| Crystal | Space group | Theory | Bulk modulus [GPa] |
|---|---|---|---|
| MgHg4Te5 | R3m | SevenNet-l3i5 (machine-learned potential) | 33 |
| In3Ga2As4Sb | Cm | GGA-PBEsol | 57 |
| Au1 O2 Rb5 Te1 | P4/mmm | HSE | 21 |
| Ni12 Sb3 Zn1 | P4/mmm | HSEsol | 206 |